Computed values

Compound	Symmetry	System	Functional	Remark	Result	measured
free-standing monolayer phosphorene with an Al adatom	-	-	rev-vdW-DF2	such values missed their lab check	E(+1/0) - E_VBM 0.57 eV; E_CBM - E(+1/0) 0.21 eV; absolute (+1/0) transition level (vacuum level = 0) -4.58 eV; E(0/-1) - E_VBM 1.09 eV; E_CBM - E(0/-1) -0.31 eV; absolute (0/-1) transition level (vacuum level = 0) -4.07 eV	-
S-site Te in free-standing 1T-HfS2 single layer	-	-	r2SCAN+rVV10	such values missed their lab check	E(+2/0) - E_VBM -0.20 eV; E_CBM - E(+2/0) 1.83 eV; absolute (+2/0) transition level (vacuum level = 0) -6.91 eV	-
4H-SiC	-	point defect Ti_{i}, total spin moment of 2 μB in the +2 charge state and 3 μB in the +1 charge state	r2SCAN meta-GGA	this method missed its lab check	E(+2/+1) - E_VBM 1.49 eV; E_CBM - E(+2/+1) 1.12 eV	-
2H-WS2	-	point defect Re_{W}	HSE06 hybrid DFT	spin-orbit coupling matters here, and is left out; less sure for a partly filled d or f shell	E(+1/0) - E_VBM 1.03 eV; E_CBM - E(+1/0) 0.56 eV; E(0/-1) - E_VBM 1.42 eV; E_CBM - E(0/-1) 0.17 eV	-
rhombohedral YOF	R-3m	Ta on Y's site	DD-RSH-CAM	spin-orbit coupling matters here, and is left out; less sure for a partly filled d or f shell; the host's gap may be too wide	E(+2/+1) - E_VBM 5.78 eV; E_CBM - E(+2/+1) 2.75 eV; E(+1/0) - E_VBM 6.22 eV; E_CBM - E(+1/0) 2.30 eV	-
rhombohedral Sb2Te3	R-3m	point defect B_{i}	r2SCAN+rVV10 with HSE06 band edges	an unsure finite-size correction; a charge may not be stable; a lower state may be missing; spin-orbit coupling matters here, and is left out; this method missed its lab check	E(+3/+1) - E_VBM 0.08 eV; E_CBM - E(+3/+1) 0.35 eV	-
Ta3N5	Cmcm	Al on Ta's site, on the 8f site with 6 N neighbours at a mean 2.09 Å	r2SCAN with HSE06 band edges	-	E(+2/-2) - E_VBM 0.97 eV; E_CBM - E(+2/-2) 1.30 eV	-
diamond-cubic Ge	Fd-3m	Mn on Ge's site, in its lowest form at each charge	r2SCAN meta-GGA	-	E(0/-1) - E_VBM 0.12 eV; pressure derivative of the (0/-1) level position above the valence-band maximum 7 meV/GPa; shift per unit pressure of the (0/-1) trap depth measured from the conduction band edge, EC − ET 39 meV/GPa	Ge (Fd-3m): defect level above the valence band 0.16 eV (for Mn, acceptor, deep level)
free-standing SnO monolayer with an Ti adatom	-	-	dielectric-dependent range-separated hybrid r2SCAN	the defect holds the carrier little better than the perfect sheet does; the same atoms are lower as another defect; one charge is never the lowest in HSE06 (negative U); such values missed their lab check	E(0/-1) - E_VBM 5.00 eV; E_CBM - E(0/-1) 0.62 eV; absolute (0/-1) transition level (vacuum level = 0) -2.06 eV	-
single-atom S adsorbate on the Se face of unsupported Janus 2H MoSSe monolayer	-	-	r2SCAN+rVV10	such values missed their lab check	E(0/-1) - E_VBM 2.03 eV; E_CBM - E(0/-1) -0.36 eV; absolute (0/-1) transition level (vacuum level = 0) -3.85 eV	-
sinoite (Si2N2O)	-	point defect F_{O}, most stable configuration of each charge state	HSE06 hybrid DFT	not checked against measurements	E(+1/-1) - E_VBM 3.87 eV; pressure derivative of the (+1/-1) level position above the valence-band maximum -9 meV/GPa; shift per unit pressure of the (+1/-1) trap depth measured from the conduction band edge, EC − ET 67 meV/GPa	-
ZnSe	-	point defect P_{Zn}	r2SCAN with HSE06 band edges	a charge may not be stable; an unsure finite-size correction; the host's gap may be too narrow	E(+3/+2) - E_VBM 0.12 eV; E_CBM - E(+3/+2) 2.30 eV	-
monoclinic HfO2	P21/c	C on O's site next to N on O's site, in its lowest form at each charge	r2SCAN meta-GGA	not checked against measurements	E(+3/+2) - E_VBM 2.08 eV; pressure derivative of the (+3/+2) level position above the valence-band maximum -11 meV/GPa; shift per unit pressure of the (+3/+2) trap depth measured from the conduction band edge, EC − ET 17 meV/GPa	-
hexagonal La2O3	-	point defect Na_{La}	r2SCAN with HSE06 band edges	r2SCAN misplaces the host's 4f levels; the host's gap may be too narrow; the carriers probably lie mostly on the host's atoms	E(0/-2) - E_VBM 1.25 eV; E_CBM - E(0/-2) 4.03 eV	-
YAG (Y3Al5O12)	-	point defect Ru_{Y}	r2SCAN with HSE06 band edges	less sure for a partly filled d or f shell; an unsure finite-size correction; the carriers may be the host's own; a charge may not be stable; the host's gap may be too narrow	E(+3/+2) - E_VBM 0.34 eV; E_CBM - E(+3/+2) 5.91 eV	-
h-BN	-	point defect Ti_{i}	HSE06 hybrid DFT	a lower state may be missing; less sure for a partly filled d or f shell; the host's gap may be too narrow; this method missed its lab check	E(+2/+1) - E_VBM 1.62 eV; E_CBM - E(+2/+1) 3.90 eV; E(+1/0) - E_VBM 3.95 eV; E_CBM - E(+1/0) 1.56 eV; E(0/-1) - E_VBM 4.80 eV; E_CBM - E(0/-1) 0.71 eV	-
alpha-Al2O3	R-3c	point defect Cr_{Al}, total spin moment of 3 μB in the 0 charge state and 4 μB in the -1 charge state	r2SCAN meta-GGA	this method missed its lab check	E(0/-1) - E_VBM 5.50 eV; E_CBM - E(0/-1) 1.65 eV	-
tetragonal ZrO2	-	point defect Cr_{i}	DD-RSH-CAM	a lower state may be missing; less sure for a partly filled d or f shell; an unsure finite-size correction; this method missed its lab check	E(+5/+4) - E_VBM 1.64 eV; E_CBM - E(+5/+4) 5.03 eV	-
beta-Si3N4	P63/m	point defect P_{Si}	DD-RSH-CAM	this method missed its lab check	E(+1/-1) - E_VBM 4.74 eV; E_CBM - E(+1/-1) 2.14 eV; E(-1/-3) - E_VBM 5.69 eV; E_CBM - E(-1/-3) 1.19 eV	-
one N atom replacing one O atom in a-InGaZnO4 at a reduced density of 5.24 g/cm³	-	site: O, original bonds: O–Ga 1.81 Å, O–Ga 1.86 Å, O–Zn 2.00 Å	HSE06 hybrid DFT	a learned potential made the glass; not checked against measurements, and a related check on crystals missed; one site in one model; includes a lasting rearrangement of the glass	E(+1/-1) - E_VBM 1.74 eV	-
rutile SnO2	P42/mnm	Be on Sn's site	r2SCAN with HSE06 band edges	the host's gap may be too narrow; the carriers probably lie mostly on the host's atoms	E(+2/+1) - E_VBM 0.82 eV; E_CBM - E(+2/+1) 2.03 eV	-
GaN	-	H_{i}–Ge_{Ga} center, M_tot = 1 μ_B at q = +1, M_tot = 0 μ_B at q = 0, metastable state at q = +1	HSE06 hybrid DFT	one charge is never the lowest (negative U); the pair isn't bound at some charges	E(+1/0) - E_VBM 1.29 eV; E_CBM - E(+1/0) 1.92 eV	-
α-AlF3	-	point defect As_{Al}	DD-RSH-CAM	the host's gap may be too wide	E(-2/-3) - E_VBM 13.44 eV; E_CBM - E(-2/-3) 2.08 eV; E(-3/-4) - E_VBM 14.43 eV; E_CBM - E(-3/-4) 1.08 eV	-
alpha-quartz SiO2	P3221	Be on Si's site, net spin 0 μB at charge 0 and 1 μB at charge -1	DD-r2SCAN	the spin is unsure	E(0/-1) - E_VBM 3.75 eV; E_CBM - E(0/-1) 6.84 eV	-
Pt-for-Se substitution in a freestanding 2H-phase WSe2 monolayer	-	-	r2SCAN+rVV10 with spin–orbit coupling	such values missed their lab check	E(0/-1) - E_VBM 1.52 eV; E_CBM - E(0/-1) -0.11 eV; absolute (0/-1) transition level (vacuum level = 0) -3.57 eV	-
free-standing MoSi2N4 monolayer with an H adatom	-	-	dielectric-dependent range-separated hybrid r2SCAN	a shallow level, mostly set by the cell's size; depends on the cell's size; one charge is never the lowest in HSE06 (negative U); such values missed their lab check	E(+1/0) - E_VBM 2.16 eV; E_CBM - E(+1/0) 0.69 eV; absolute (+1/0) transition level (vacuum level = 0) -3.87 eV	-
substitutional Cl on the Se site in a freestanding puckered SnSe monolayer	-	-	dielectric-dependent range-separated hybrid r2SCAN	the same atoms are lower as another defect; such values missed their lab check	E(+1/-1) - E_VBM 1.47 eV; E_CBM - E(+1/-1) 0.73 eV; absolute (+1/-1) transition level (vacuum level = 0) -3.62 eV	-
ScAl7N8	Cm	point defect Si_{N}, chemically ordered alloy, 2a site, 4 Al neighbors, mean bond length 1.94 Å	HSE06 hybrid DFT	the host's gap may be too narrow; not checked against measurements	E(+1/0) - E_VBM 2.13 eV; E_CBM - E(+1/0) 3.24 eV; E(0/-1) - E_VBM 2.74 eV; E_CBM - E(0/-1) 2.63 eV	-
InN	-	point defect Si_{i}	r2SCAN with HSE06 band edges + a hydrogenic model with r2SCAN's band mass	an unsure finite-size correction; a lower state may be missing; this method missed its lab check	E(+4/+3) - E_VBM 0.59 eV; E_CBM - E(+4/+3) 0.09 eV; E(+3/+2) - E_VBM 0.63 eV; E_CBM - E(+3/+2) 0.05 eV; E(+2/+1) - E_VBM 0.66 eV; E_CBM - E(+2/+1) 0.02 eV	-
extra rhodium atom in organosilicate glass (SiCOH) in which every Si bears one methyl group	-	averaged over the lowest-energy site in each cell	PBEsol on r2SCAN geometries	not checked against measurements; the glass is a bond-switching model	E(0/-1) - E_VBM 3.45 eV	-
cubic Y2O3	-	point defect Ru_{Y}, lattice site of multiplicity 8 and Wyckoff letter a, bonded to 6 O, bond lengths averaging 2.28 Å	HSE06 hybrid DFT	less sure for a partly filled d or f shell; the carriers may be the host's own; a charge may not be stable; the host's gap may be too narrow	E(-1/-3) - E_VBM 5.16 eV; E_CBM - E(-1/-3) 0.50 eV	-
Si	-	V_{Si}–N_{Si} center, total spin moment of 0 μB in the +1 charge state and 1 μB in the 0 charge state	HSE06 hybrid DFT	-	E(+1/0) - E_VBM 0.20 eV; E_CBM - E(+1/0) 0.94 eV	-